Computed values

Crystal; System; Theory; Remark; ⁷¹Ga NMR quadrupolar coupling parameter C_Q [MHz]
amorphous Ga2O3; "Ga atom (bonded to 4 O; 3.86 Å from the defect) at an O vacancy holding two H (charge +2; as one H on metal and a hydroxyl; the missing O was bonded to 4 Ga; nearest metals Ga at 1.8 Å, Ga at 2.1 Å, Ga at 2.2 Å, Ga at 2.4 Å and Ga at 3.3 Å)"; LAK on r²SCAN geometries; "such values missed their lab check; a learned potential made the glass"; 11.8
a-InGaZnO4 (low density, 4.75 g/cc); Ga atom (bonded to 4 O at 1.83 to 1.89 Å), no defects, quench #8; r²SCAN with semicore states; "such values missed their lab check; a learned potential made the glass"; -19.3